| Formula | Space group | Theory | Result |
|---|---|---|---|
| tetragonal HfIr2LaZr | I-4m2, #119 | r2SCAN | principal component of the electric field gradient at the iridium site -20.3 ×10²¹ V/m²; electric field gradient asymmetry η at the iridium nucleus 0.12; Ir quadrupolar coupling constant CQ (absolute value) 400 MHz; highest ν_NQR(Ir) 201 MHz |
| monoclinic Au5Ir2La4 | P2/m, #10 | r2SCAN | principal component of the electric field gradient at the iridium site 27.9 ×10²¹ V/m²; electric field gradient asymmetry η at the iridium nucleus 0.91; Ir quadrupolar coupling constant CQ (absolute value) 551 MHz; highest ν_NQR(Ir) 311 MHz |
| tetragonal Cu2PdPt | P4/mmm, #123 | r2SCAN | principal component of the electric field gradient at the palladium site -0.74 ×10²¹ V/m²; Pd quadrupolar coupling constant CQ (absolute value) 11.8 MHz; highest ν_NQR(Pd) 3.55 MHz; principal component of the electric field gradient at the platinum site 0.96 ×10²¹ V/m²; electric field gradient asymmetry η at the platinum nucleus 0.00 |
| orthorhombic Hf2Ir5Pt | Pbam, #55 | r2SCAN | principal component of the electric field gradient at the platinum site -2.86 ×10²¹ V/m²; electric field gradient asymmetry η at the platinum nucleus 0.31 |
| KCuHgF6 | P312 | r2SCAN | principal component of the electric field gradient at the mercury site 17.2 ×10²¹ V/m²; electric field gradient asymmetry η at the mercury nucleus 0.00; Hg quadrupolar coupling constant CQ (absolute value) 161 MHz; highest ν_NQR(Hg) 80.3 MHz |
| CsHg(NO3)Cl2 | P63/mmc | r2SCAN | principal component of the electric field gradient at the mercury site -55.5 ×10²¹ V/m²; electric field gradient asymmetry η at the mercury nucleus 0.00 |
| hexagonal BeILa2Ni | P-6m2, #187 | r²SCAN+rVV10 | principal component of the electric field gradient at the lanthanum site -2.71 ×10²¹ V/m²; electric field gradient asymmetry η at the lanthanum nucleus 0.00; La quadrupolar coupling constant CQ (absolute value) 13.5 MHz; highest ν_NQR(La) 2.89 MHz |
| Pt3AlB | R-3c | r2SCAN | principal component of the electric field gradient at the platinum site -20.8 ×10²¹ V/m²; electric field gradient asymmetry η at the platinum nucleus 0.70 |
| orthorhombic Sr2Zn | Pnma, #62 | r2SCAN | principal component of the electric field gradient at the zinc site 1.58 ×10²¹ V/m²; electric field gradient asymmetry η at the zinc nucleus 0.54; Zn quadrupolar coupling constant CQ (absolute value) 4.67 MHz; highest ν_NQR(Zn) 1.33 MHz |
| orthorhombic GaPtTm | Pnma, #62 | r2SCAN | principal component of the electric field gradient at the platinum site 30.1 ×10²¹ V/m²; electric field gradient asymmetry η at the platinum nucleus 0.35 |
| triclinic Au2Cu9Ni | P-1, #2 | r2SCAN | principal component of the electric field gradient at the gold site 7.36 ×10²¹ V/m²; electric field gradient asymmetry η at the gold nucleus 0.18; Au quadrupolar coupling constant CQ (absolute value) 97.4 MHz; highest ν_NQR(Au) 49.0 MHz |
| tetragonal AuFeNi2 | I4/mmm, #139 | r2SCAN | principal component of the electric field gradient at the gold site -3.82 ×10²¹ V/m²; electric field gradient asymmetry η at the gold nucleus 0.00; Au quadrupolar coupling constant CQ (absolute value) 50.5 MHz; highest ν_NQR(Au) 25.3 MHz |
| tetragonal CuHfPt2 | P4/mmm, #123 | r2SCAN | principal component of the electric field gradient at the hafnium site 9.15 ×10²¹ V/m²; Hf quadrupolar coupling constant CQ (absolute value) 745 MHz; highest ν_NQR(Hf) 160 MHz; principal component of the electric field gradient at the platinum site -19.2 ×10²¹ V/m²; electric field gradient asymmetry η at the platinum nucleus 0.00 |
| hexagonal AuBa2P2Pd | P-6m2, #187 | r²SCAN+rVV10 | principal component of the electric field gradient at the gold site 50.2 ×10²¹ V/m²; electric field gradient asymmetry η at the gold nucleus 0.00 |
| tetragonal CoIrP2Sr | I-4m2, #119 | r2SCAN | principal component of the electric field gradient at the iridium site 4.77 ×10²¹ V/m²; electric field gradient asymmetry η at the iridium nucleus 0.00; Ir quadrupolar coupling constant CQ (absolute value) 94.2 MHz; highest ν_NQR(Ir) 47.1 MHz |
| CsAuAl2Br8 | R-3 | r²SCAN+rVV10 | principal component of the electric field gradient at the gold site -1.66 ×10²¹ V/m²; electric field gradient asymmetry η at the gold nucleus 0.00 |
| Gd2YNiPt2Sn3 | Amm2 | r2SCAN | principal component of the electric field gradient at the platinum site 30.4 ×10²¹ V/m²; electric field gradient asymmetry η at the platinum nucleus 0.02 |
| hexagonal Au6Rb4S5 | P-62c, #190 | r²SCAN+rVV10 | principal component of the electric field gradient at the gold site -51.1 ×10²¹ V/m²; electric field gradient asymmetry η at the gold nucleus 0.21; Au quadrupolar coupling constant CQ (absolute value) 676 MHz; highest ν_NQR(Au) 341 MHz |
| SrIr6In12 | R-3m | r2SCAN | principal component of the electric field gradient at the iridium site 4.78 ×10²¹ V/m²; electric field gradient asymmetry η at the iridium nucleus 0.50 |
| monoclinic AuLuSe3Sr | P21/m, #11 | r²SCAN+rVV10 | principal component of the electric field gradient at the gold site 16.6 ×10²¹ V/m²; electric field gradient asymmetry η at the gold nucleus 0.03; Au quadrupolar coupling constant CQ (absolute value) 219 MHz; highest ν_NQR(Au) 110 MHz |
| hexagonal AuC2STi4 | P-6m2, #187 | r2SCAN | principal component of the electric field gradient at the gold site -30.1 ×10²¹ V/m²; electric field gradient asymmetry η at the gold nucleus 0.00; Au quadrupolar coupling constant CQ (absolute value) 399 MHz; highest ν_NQR(Au) 199 MHz; principal component of the electric field gradient at the carbon site 0.21 ×10²¹ V/m² |
| monoclinic Fr3IrLiO4 | C2/c, #15 | r2SCAN | principal component of the electric field gradient at the iridium site 51.0 ×10²¹ V/m²; electric field gradient asymmetry η at the iridium nucleus 0.14 |
| rhombohedral F6LiOs | R-3, #148 | r2SCAN | principal component of the electric field gradient at the osmium site -0.94 ×10²¹ V/m²; electric field gradient asymmetry η at the osmium nucleus 0.06 |
| orthorhombic GeIrNb | Pnma, #62 | r2SCAN | principal component of the electric field gradient at the iridium site 2.57 ×10²¹ V/m²; electric field gradient asymmetry η at the iridium nucleus 0.66 |